According to DFT-HSE06, the (10-11) surface of Ru4Ir (R-3m) (4.6 Å film) (remark: doubtful: it includes the strain energy of another functional's geometry) has a surface energy of 3.0 J/m². At the DFT-PBEsol level, the (001) HfGe surface (Fm-3m) (21.5-Å-thick slab) shows a surface energy of 1.1 J/m². According to DFT-HSE06, the (100) surface of IrPt4Pd3 (I4/mmm) (5.8 Å film) (remark: doubtful: it includes the strain energy of another functional's geometry) has a surface energy of 2.0 J/m². According to SevenNet-l3i5 (machine-learned potential), the (110) FePd2Zn surface (P4/mmm) (5.9-Å-thick slab) has a surface energy of 1.4 J/m². According to DFT-PBEsol, the (101) LaZnPO surface (P4/nmm) (10.9-Å-thick slab) has a surface energy of 0.9 J/m². At the MACE-MPA-0 (machine-learned potential) level, the (10-10) MgScGa surface (P-62m) (18.1-Å-thick slab) shows a surface energy of 1.3 J/m². According to DFT-r2SCAN, the (110) Sc5PtAu4 surface (P4/mmm) (7.1-Å-thick slab) has a surface energy of 1.3 J/m². According to LAK, the (110) surface plane of anatase (titania) (5.3-Å-thick slab) (remark: doubtful: it includes the strain energy of another functional's geometry) has a surface energy of 1.4 J/m². Measurements on TiO2 (anatase, I41/amd) find a mean surface energy of 0.74 J/m² (anhydrous surface).